Calculated properties

isolated neutral Te–Os atom pair, lowest state identified, spin-unrestricted SCF by scalar-relativistic r2SCAN -> net unpaired electron count at an internuclear distance of 1 Å 2, net unpaired electron count at an internuclear distance of 1.1 Å 2, net unpaired electron count at an internuclear distance of 1.2 Å 2, net unpaired electron count at an internuclear distance of 1.3 Å 2, net unpaired electron count at an internuclear distance of 1.4 Å 0.00, net unpaired electron count at an internuclear distance of 1.5 Å 0.00
isolated neutral Be–Ir atom pair, lowest state identified, spin-unrestricted SCF by scalar-relativistic r2SCAN -> net unpaired electron count at an internuclear distance of 0.15 Å 1, net unpaired electron count at an internuclear distance of 0.2 Å 1, net unpaired electron count at an internuclear distance of 0.25 Å 1, net unpaired electron count at an internuclear distance of 0.3 Å 1, net unpaired electron count at an internuclear distance of 0.35 Å 1, net unpaired electron count at an internuclear distance of 0.4 Å 1
isolated neutral Li–Y atom pair, lowest state identified, spin-unrestricted SCF by scalar-relativistic ωB97M-V (remark: unlike r2SCAN's) -> net unpaired electron count at an internuclear distance of 0.4 Å 2
isolated neutral Nb–Pt atom pair, lowest state identified, spin-unrestricted SCF by scalar-relativistic PBE0 (remark: unlike r2SCAN's) -> net unpaired electron count at an internuclear distance of 0.45 Å 5